Calculated properties

Task: estimate the MS-PBEl result for Nb₄B₂GeSe [P6̄m2] (keeping the Nb₄B₂SnSe lattice).
Answer: density of states N(E) averaged over approximately EF ± 0.2 eV 0.382 states/eV per atom

Task: estimate the r2SCAN+D3(BJ) result for TiZrSe2Te2 [C2/m] (on the lattice of HfZrSe2Te2).
Answer: density of states N(E) averaged over approximately EF ± 0.2 eV 0.203 states/eV per atom

Task: estimate the SCAN+rVV10 result for GaBaSiF [P4/nmm] (keeping the BaAlSiF lattice) (remark: doubtful).
Answer: density of states N(E) averaged over approximately EF ± 0.2 eV 0.115 states/eV per atom

Q: What does HSE06 give for Mg₆ZnAl intermetallic [P4/mmm]?
A: The density of states N(E) averaged over approximately EF ± 0.2 eV is 0.353 states/eV per atom.